* Cu₂O(100) model of Cu native oxide with 5.6 bridging OH nm⁻² compared with amorphous SiO₂ with 4.1 OH nm⁻², initial uptake of MoCl5 after the inhibitor ethanol (100 Pa; a layer with a one-molecule gap in each cell wherever it stays), partial pressure of the precursor: 10 Pa: transition-state theory on r2SCAN+rVV10 (no better than guessing on published processes) (remark: this method missed its lab check on sticking probabilities; first steps on ideal surfaces, not a film's selectivity; one patch of a glass that a learned potential made; the slab has a lower form; this approach missed its lab check on selectivity; uptake on oxidised Cu is rough) log₁₀ of the uptake selectivity ratio, oxidized Cu over SiO₂, at 250 °C 1.0